| Formula | Symmetry | Case | Method | Remark | Result | observed |
|---|---|---|---|---|---|---|
| MgAg3Ga3 | R-3m | (10-11) surface, 12.6 Å film | r2SCAN | - | specific surface energy 0.62 J m⁻² | - |
| tetragonal BiYSe | P4/nmm | S-for-Se substitution, 12.5% S | LAK | doubtful: the k-mesh, or the interpolation on it, may be too coarse | N(E) within ~0.4 eV of E_F 0.088 states/eV per atom | - |
| tetragonal Bi4Mg2SrBa | I4mm | - | PBEsol | - | volume 31.9 Å^3/atom | - |
| (010)-oriented orthorhombic PdRbCsS2 surface | Imm2 | 11.0 Å film | PBEsol | - | CBM depth below vacuum 3.45 eV | - |
| orthorhombic Al3Ta2 | Fdd2 | - | r2SCAN | - | E_f -0.26 eV atom⁻¹ | Al3Ta2 (phase not stated): formation enthalpy -94.6 kJ/mol, or -0.196 eV/atom (298 K, Knudsen effusion mass spectrometry) |
| triclinic Pt2GeSi2 | P-1 | neutral vacancy on the Si sublattice (4-fold site), 30-atom cell | HSE06 | - | N(E) within ~0.4 eV of E_F 0.263 states/eV per atom | - |
| cubic FeLaBa2O6 | Fm-3m | - | MACE-MPA-0 (machine-learned potential) | not the ground state | compression modulus 105 GPa | - |
| CsAlH2 | Cmcm | (100) surface, 14.8 Å film | r2SCAN+SOC | - | computed minimum direct band gap 0.500 eV | - |
| triclinic SnLiRbBrCl5 | P1 | - | PBEsol | - | electron band mass 0.90 m₀ | - |
| trigonal Al2Mg2Se3Te2 | P-3m1 | 2D form, 1 layer | r2SCAN+D4 | - | cleavage energy E_cl 0.19 J m⁻² | - |
| Rh5Sn | C2/m | (010) surface, 7.8 Å film | PBEsol | - | E_vac − E_F 5.03 eV | - |
| (100)-oriented tetragonal Hf4Se surface | I-42d | 16.5 Å film | BEEF-vdW | - | computed E_g 0.00 eV | - |
| SnSiTe3 | P-1 | Sb substituting for Sn, 1 in 6 | r2SCAN | - | lattice constant a 4.202 Å; unit-cell edge length b 7.984 Å; c-axis lattice parameter 10.87 Å; mean distance between the dopant and its 6 nearest neighbours 3.241 Å; volume change per atom 0.538 % | - |
| monoclinic Ni5Pd5Co2 | C2/m | - | PBEsol | - | N(E) within ~0.4 eV of E_F 1.280 states/eV per atom; electron spin polarization in an energy window around E_F -59.22 %; maximum spin magnetic moment on a single atom 1.932 Bohr magnetons | - |
| TiTa2Mo3 | P4/mmm | neutral Mo vacancy (next to 8 Ta), 24-atom cell | r2SCAN | - | N(E) within ~0.4 eV of E_F 1.138 states/eV per atom | - |
| PdNiCu4 | - | (110) film, about 9 Å thick, with Au for the outermost Cu | PBEsol | - | average nearest-neighbor distance ⟨d_NN⟩ 2.458 Å; vertical distance between the top and bottom atoms 8.150 Å; nearest-neighbor distance between a substituted site and the rest of the film 2.418 Å | - |
| MnS2O6F2 | P-3 | - | r2SCAN | - | maximum spin magnetic moment on a single atom 4.439 Bohr magnetons | - |
| (110)-oriented monoclinic IrRb2O2F4 surface | C2/m | 5.2 Å film | LDA | doubtful: it includes the strain energy of another functional's geometry | specific surface energy 0.38 J m⁻² | - |
| tetragonal GaAs | P4_2/mnm | Sn-for-As substitution, 1 in 16 | vdW-DF-C09 | - | computed energy gap between occupied and unoccupied states 0.000 eV | - |
| triclinic BaI4 | P-1 | - | HSE12 | - | computed minimum direct band gap 2.594 eV | - |
| trigonal KGeO6I | P312 | - | LDA | doubtful: it includes the strain energy of another functional's geometry | E_f -1.29 eV atom⁻¹ | - |
| monoclinic Al3GaIn2P6 | C2 | - | r2SCAN+D3(BJ)-ATM | - | computed largest eigenvalue gap in the neighborhood of the Fermi level 1.868 eV; computed energy gap between occupied and unoccupied states 1.868 eV | - |
| AgGaBr2I2 | P1 | neutral Ag vacancy, 30-atom cell, from the pure elements | LDA | doubtful | energy of formation 0.72 eV | - |
| trigonal ordered ZnS0.25Se0.75 | P3m1 | neutral vacancy on the Se sublattice (site 2 of 3), 32-atom cell | DD-RSH-CAM | - | computed largest eigenvalue gap in the neighborhood of the Fermi level 2.455 eV; computed energy gap between occupied and unoccupied states 2.455 eV | - |